DFT results

[hybrid DFT (HSE06)] Cd₄MgSe₂Te₃ (space group R3m): calculated lowest direct band-gap energy E_dir = 1.226 eV
[MACE-MPA-0 (machine-learned potential)] InSc₂La (space group P4/mmm), at the lattice parameters of LaY₂In: min. optical phonon freq. at Γ (imag. as negative) = 66.67 cm^-1
[DFT (r2SCAN)] AlIn₄P₂N₃ (space group Imm2): mass per unit volume = 5.451 g/cm3, mean nearest-neighbour distance = 2.174 angstrom, a-axis lattice constant = 3.659 angstrom, lattice parameter b = 18.76 angstrom, c = 5.238 angstrom, average distance d_avg from P to the 4 nearest atoms = 2.459 angstrom
[hybrid DFT (HSE06)] ZnCaSrTeO₆ (space group Cm): min. optical phonon freq. at Γ (imag. as negative) = 33.05 cm^-1
[DFT (PBEsol)] TiLi₂N₂ (space group P3̄m1) (remark: without LO-TO splitting): highest optical phonon frequency at Γ = 688 cm^-1
[PBEsol+DMFT] Ga₂Au₂Ir₂TiHf (space group P4̄m2): long-time d-shell moment in the paramagnet (maximum over sites) = 0.096 μB, maximum instantaneous local moment of a d shell = 1.548 μB, quasiparticle mass enhancement = 1.030
[MS0] PdNa₂H₆ (space group Fm3̄m): ΔE_f = -0.30 eV/atom
[SevenNet-l3i5 (machine-learned potential)] HfZr3CN3 (space group P3m1) (remark: without LO-TO splitting): highest optical phonon frequency at Γ = 715 cm^-1